Ca4ZrPd5, slab cut parallel to the (110) plane, ~10 Å thick ({110} of the parent cubic lattice)
functional: PBEsol
cell length a: 4.799 angstrom
unit cell dimension b: 17.75 angstrom
mean nearest-neighbor separation: 2.809 angstrom
thickness between the outermost atoms: 7.742 angstrom

LaYMn4Si4 (space group P4/mmm), V substituting for Mn, 1 in 12
functional: r2SCAN
remark: doubtful: the cells may be in different spin or electronic states, so their differences needn't come from the stated change
cell length a: 4.096 angstrom
unit-cell edge length c: 10.66 angstrom
average nearest-neighbor distance at the 4-coordinate dopant site: 2.532 angstrom
relative variation of the volume per atom: 7.567 %

InCoF6 (space group R-3, no. 148), Pb_In defect, sublattice concentration 1/4
functional: r2SCAN
cell length a: 5.105 angstrom
unit-cell edge length c: 14.07 angstrom
average nearest-neighbor distance at the 6-coordinate dopant site: 2.089 angstrom
relative variation of the volume per atom: 1.298 %

MgCr3VS8 (space group R3m, no. 160)
functional: r2SCAN
cell length a: 7.088 angstrom
unit-cell edge length c: 16.81 angstrom

Fe2AlGe (space group Pm-3m, no. 221), Ga_Ge defect (site 1 of 2), sublattice concentration 1/8
functional: r2SCAN
remark: doubtful: the cells may be in different spin or electronic states, so their differences needn't come from the stated change
cell length a: 5.710 angstrom
average nearest-neighbor distance at the 8-coordinate dopant site: 2.472 angstrom
relative variation of the volume per atom: 1.919 %

Ba3SnS4 (space group Pmm2, no. 25)
functional: r2SCAN
cell length a: 4.441 angstrom
unit cell dimension b: 12.39 angstrom
unit-cell edge length c: 4.566 angstrom

Na2LiScCl6 (space group R3, no. 146), Sr_Na defect (site 2 of 2), sublattice concentration 1/6
functional: r2SCAN
cell length a: 6.781 angstrom
unit-cell edge length c: 17.74 angstrom
average nearest-neighbor distance at the 6-coordinate dopant site: 2.910 angstrom
relative variation of the volume per atom: 2.278 %

L12 TaRh3 (space group Pm-3m), Bi substituting for Ta, 1 in 8
functional: r2SCAN
cell length a: 3.881 angstrom
average nearest-neighbor distance at the 12-coordinate dopant site: 2.810 angstrom
relative variation of the volume per atom: 1.326 %

Pt7Cu5 (space group P4mm, no. 99), Ni_Pt defect (site 4 of 7), with 14.3% nickel
functional: r2SCAN
cell length a: 2.750 angstrom
unit-cell edge length c: 21.22 angstrom
average nearest-neighbor distance at the 12-coordinate dopant site: 2.600 angstrom
relative variation of the volume per atom: -2.729 %

CaPtP (space group P-3m1, no. 164)
functional: r2SCAN
cell length a: 4.029 angstrom
unit-cell edge length c: 8.521 angstrom

SnPtSe4 (space group P-3m1, no. 164), Al_Pt defect, with 25% aluminum
functional: r2SCAN+D3(BJ)
cell length a: 3.772 angstrom
average nearest-neighbor distance at the 6-coordinate dopant site: 2.560 angstrom
relative variation of the volume per atom: -0.347 %

CaMgLa2 (space group P4mm, no. 99)
functional: r2SCAN
cell length a: 3.758 angstrom
unit-cell edge length c: 9.994 angstrom
calculated density: 4.026 g/cm3
mean nearest-neighbor separation: 3.522 angstrom
closest atom–atom distance: 3.458 angstrom

K2PdS2 (space group Cmc2_1, no. 36)
functional: HSE06
cell length a: 3.621 angstrom
unit cell dimension b: 11.62 angstrom
unit-cell edge length c: 11.93 angstrom

Mo4AlGeC2 (space group P-6m2, no. 187), Pb_Ge defect, sublattice concentration 1/4
functional: r2SCAN
cell length a: 3.089 angstrom
unit-cell edge length c: 13.12 angstrom
average nearest-neighbor distance at the 6-coordinate dopant site: 2.841 angstrom
relative variation of the volume per atom: 1.860 %

La3Ni (space group Pnma, no. 62)
functional: r2SCAN
cell length a: 7.073 angstrom
unit cell dimension b: 10.20 angstrom
unit-cell edge length c: 6.712 angstrom
calculated density: 6.520 g/cm3
mean nearest-neighbor separation: 2.810 angstrom
closest atom–atom distance: 2.796 angstrom

BaZn6Si2 (space group P4/mmm, no. 123), Ag_Zn defect (12-fold site), sublattice concentration 1/24
functional: r2SCAN
cell length a: 4.141 angstrom
unit-cell edge length c: 9.505 angstrom
average nearest-neighbor distance at the 12-coordinate dopant site: 2.815 angstrom
relative variation of the volume per atom: 0.825 %